Simulation summary

formula; space group; system; functional; remark; result
CaMg4Rh; Pmma, orthorhombic; -; DFT (r2SCAN); -; N(E) within ~0.4 eV of EF 0.506 states/eV per atom
GaMnRh2; Fm-3m, cubic; Ni_Mn center, 12.5% Ni doping; r²SCAN+rVV10; -; "N(E) within ~0.4 eV of EF 0.529 states/eV per atom; spin polarization ratio near the Fermi energy 55.74 %; net magnetic moment of the simulation cell (spin only) 32.88 μB; max. atomic spin moment ms 3.837 μB"
Au3CuIn2Sn3; P3m1, trigonal; Zn_In center (4-fold site), 1-in-8 replacement; hybrid DFT (HSE06); -; N(E) within ~0.4 eV of EF 0.305 states/eV per atom
Hf4In2N7Sc; C2/m, monoclinic; Ge_In center, 1-in-4 replacement; vdW-DF2; -; N(E) within ~0.4 eV of EF 0.185 states/eV per atom
Zr3S; Cmcm; -; MS-PBEl; -; N(E) within ~0.4 eV of EF 0.687 states/eV per atom
CNiPtY2; P4/mmm, tetragonal; V_C^0 center, 30 atoms/cell; N12; -; N(E) within ~0.4 eV of EF 0.568 states/eV per atom
Al4PtRh3; P4/mmm, tetragonal; Rh_Al^0 center (next to 8 Rh), 32 atoms/cell; hybrid DFT (HSE06); -; N(E) within ~0.4 eV of EF 0.310 states/eV per atom
Se2Ti3; I4/mmm, tetragonal; -; HSE06+D3(BJ); -; N(E) within ~0.4 eV of EF 0.371 states/eV per atom
r-Al2Ti; -; Zr_Ti center, 1-in-8 replacement; DFT (r2SCAN); -; N(E) within ~0.4 eV of EF 0.407 states/eV per atom
cubic trivanadium silicide; -; -; MS-PBEl; -; N(E) within ~0.4 eV of EF 1.209 states/eV per atom
La2Ni3Ru; R-3m, rhombohedral; Ca_La center, 1-in-8 replacement; DFT (PBEsol); -; N(E) within ~0.4 eV of EF 0.831 states/eV per atom
GaAlNP; P-4m2; -; r²SCAN-L; doubtful: the average over energy may be far from the value at the Fermi level itself, and can even change the other way; N(E) within ~0.4 eV of EF 0.090 states/eV per atom